DFT results

bond scission of adsorbed PF3 that gives PF2* and F* on rhodium (211) by non-spin-polarized r2SCAN+rVV10//rev-vdW-DF2 in VASP (remark: the same calculation in rev-vdW-DF2 missed its lab check; these minima needn't be the lowest) => forward reaction barrier relative to the local minimum directly before the TS 0.245 eV, Ea,rev from the local minimum directly following the TS 0.661 eV
the reaction N2* → 2 N* on C54-TiSi2(131) by non-spin-polarized r2SCAN+rVV10//rev-vdW-DF2 (remark: the same calculation in rev-vdW-DF2 missed its lab check; these minima needn't be the lowest) => forward reaction barrier relative to the local minimum directly before the TS 0.473 eV, Ea,rev from the local minimum directly following the TS 1.741 eV